Simulation summary

Compound; System; Theory; Remark; Result; observed
tetragonal (P42/nmc) Hf0.5Zr0.5O2 co-doped with 9.38 at.% La and 9.38 at.% P (cation basis); fully relaxed, single Hf13Zr13La3P3O64 SQS; r2SCAN+rVV10; the tetragonal cell is distorted, and is tetragonal only on average; "effective coordination number of P 4.0; average bond length of P 1.562 angstrom; effective coordination number of O 2.7; average bond length of O 2.021 angstrom"; -
gallium arsenide; As-site Sn; HSE06 hybrid DFT; "spin-orbit coupling matters here, and is left out; a charge may not be stable; not checked against measurements"; "transition level ε(0/-) measured from the VBM 0.31 eV; transition level ε(0/-) measured down from the CBM 1.04 eV"; GaAs (zincblende, F-43m): defect level above the valence band = 167 meV (for Sn, acceptor), defect level above the valence band = 167 meV (for Sn, deep acceptor)
amorphous oxide with a metal composition of In:Ga:Zn = 4:2:3; "Zn atom (bonded to 4 O and 1 H; to 4 O without the defect; 1.75 Å from the defect) at an O vacancy with one H 2.8 Å away (charge -1; as H on metal; the missing O was bonded to 3 In; the metals nearest to the vacant site are In at 1.9 Å, In at 2.0 Å, In at 2.5 Å, In at 3.1 Å and In at 3.2 Å)"; HSE06 on r2SCAN geometries; "such values missed their lab check; a learned potential made the glass; metals trap two of the electrons, and in HSE06 such forms are almost never as stable as charge +1"; ⁶⁷Zn quadrupolar coupling constant C_Q 20.8 MHz; -
bixbyite scandium oxide; O-site N neighboring O-site N, minimum-energy configuration at every charge state; HSE06 hybrid DFT; "the supercell may bias an open shell's anisotropy; not checked against measurements"; "formation energy change ΔE_form at the VBM for defect charge +1 and a -1.5% hydrostatic change in cell volume 51 meV; formation energy change ΔE_form at the VBM for defect charge +1 and a +1.5% hydrostatic change in cell volume -53 meV; E_f(ε) − E_f(0) for charge state q = +1 with E_F at the VBM, biaxial strain ε = -2% in the (001) plane, most favorable orientation -179 meV; E_f(ε) − E_f(0) for charge state q = +1 with E_F at the VBM, biaxial strain ε = +2% in the (001) plane, most favorable orientation -156 meV; ΔE_form (-1% strain, uniaxial stress ∥ [110], q = +1, E_F at VBM, most stable orientation) -71 meV; ΔE_form (+1% strain, uniaxial stress ∥ [110], q = +1, E_F at VBM, most stable orientation) -32 meV"; -